{"formula": "indium phosphide", "case": "S(P)–Vac(In) pair, charge 0, spin 1, about Cs symmetry, nucleus: S with 3 In at 2.54 to 2.55 Å, part of the defect, 4.33 Å from the atom with the most spin", "xc": "HSE06", "remark": "the ground state is unsure", "CQ(³³S) [MHz]": 16.2, "asymmetry parameter η": 0.07, "integrated spin magnetization in the atom's Voronoi volume [electrons]": 0.010, "atomic p spin population ρp (PAW sphere) [electrons]": 0.005}
{"formula": "monoclinic hafnia", "sg": "No. 14", "case": "S(O)–Ti(Hf) pair, charge -1, spin 1/2, on the O site with 3 Hf at a mean 2.08 Å, about C1 symmetry, nucleus: S with 1 Ti at 2.31 Å and 2 Hf at 2.40 to 2.49 Å, part of the defect, 2.31 Å from the atom with the most spin", "xc": "HSE06", "CQ(³³S) [MHz]": -4.51, "asymmetry parameter η": 0.40, "integrated spin magnetization in the atom's Voronoi volume [electrons]": 0.011, "net s-electron spin within the atom's projector augmented-wave sphere [electrons]": -0.002, "atomic p spin population ρp (PAW sphere) [electrons]": -0.009, "d-projected spin magnetization within the atom's PAW sphere [electrons]": 0.006}